Calculated properties

HSE06 gives PbVO2H (P4/mmm) (remark: not the ground state) a lowest zone-center optical phonon frequency (negative if imaginary) of -127.6 cm⁻¹.